Calculations on diffusion of the Mo self-interstitial along the (211) twin boundary in C11b MoSi2 with r2SCAN (remark: not checked against measurements; the defect's lowest form includes an antisite, and might come apart) yield a segregation energy from the same defect in bulk MoSi2 (negative if bound) of -5.20 eV.

Calculations on the gas-phase reaction Sc(hmds)3 → Sc(hmds)2 + hmds (hmds: bis(trimethylsilyl)amido) with PBE0-D3(BJ) yield a Sc-N distance to the leaving ligand in the reactant of 2.034 Å, a total Wiberg-Mayer bond order to the leaving ligand of 0.77, a relaxed force constant of the bond that breaks of 200 N/m, a Bader charge on the leaving ligand in the reactant of -0.67 e and an electronic dissociation energy to unrelaxed fragments of 521 kJ/mol.

Calculations on the gas-phase dissociative ionization e⁻ + BMe3 → BMe2⁺ + CH3 + 2 e⁻ with PBE0-D3(BJ)//ωB97X-D3(BJ) (remark: not checked against measurements) yield a thermochemical threshold energy at 0 K of 10.37 eV.

With HSE06 ΔSCF, we obtain for an In atom (bonded to 4 O at 2.04 to 2.12 Å; 6.2 Å into the amorphous In3GaZn2O8 from the interface) in a stack of amorphous HfO2 on an amorphous In3GaZn2O8 substrate (remark: atoms' shifts narrowly missed their lab check; one small model of the interface) a core-level In 3d binding-energy shift (relative to the mean line inside the amorphous In3GaZn2O8) of -0.10 eV.

With HSE06, we obtain for wurtzite AlN co-doped with Zn (4.17% of cation sites) and Si (4.17% of cation sites) (fully relaxed, single Al44Zn2Si2N48 SQS) (remark: not checked against measurements) a lattice constant a of 3.103 Å and a lattice constant c of 4.976 Å.

Calculations on Al-substituted Si3Ge (P-4m2, 1.04% of Si atoms replaced, dopant density 3.8×10²⁰ cm⁻³) (ordered alloy, periodic array of neutral dopants, site beside 2 Si and 2 Ge, at the undoped r2SCAN lattice, site symmetry mm2, no spin-orbit coupling) with r2SCAN (remark: not checked against measurements; another form is close in energy, and other methods may prefer it) yield a Fermi level below the valence band edge (undoped host with as many holes in jellium) of 0.187 eV.

Calculations on an O vacancy in amorphous In-Ga-Zn oxide (In:Ga:Zn = 1:1:4) (156-atom sample no. 3, Fermi level at the conduction band minimum, against ½O2) with HISS (remark: a learned potential made the glass; not checked against measurements) yield a formation energy at the most stable site (charge +2) of 3.30 eV and a formation energy at the most stable site (charge 0) of 2.67 eV.

Calculations on the short-circuited Mo(110)/Pca2_1-Hf0.5Zr0.5O2(001)/Mo(110) heterostructure (8 cation planes thick, ordered alloy, bcc Mo strained to fit the film, abrupt single-domain model, polarization counted from cubic fluorite, with Nb in place of all the outermost cations and 1/2 O added for each outermost cation at its top interface, polarized toward the top interface, at the interface that the polarization points toward) with r²SCAN+rVV10 (remark: not checked against measurements) yield an areal density of contacts from the film's O to the electrode's Mo of 17.7 per nm², a shortest length of contacts from the film's O to the electrode's Mo of 2.09 Å, a mean length of contacts from the film's O to the electrode's Mo of 2.19 Å, an areal density of contacts from the film's Nb to the electrode's Mo of 29.0 per nm², a shortest length of contacts from the film's Nb to the electrode's Mo of 2.70 Å and a mean length of contacts from the film's Nb to the electrode's Mo of 3.21 Å.